Simulation summary

4H-SiC (P63mc), Sn on C's site, 4H polytype, hexagonal (h) C site, neutral, 1e20 defects/cm³, averaged over directions by HSE06 (partly with r2SCAN force constants) + T-matrix and Boltzmann transport (remark: the same calculation in r2SCAN missed its lab check; from a small supercell, whose images affect the defect strongly) => lattice thermal conductivity at 200 K 216 W/(m K), lattice thermal conductivity at 400 K 118 W/(m K), lattice thermal conductivity at 600 K 85.3 W/(m K)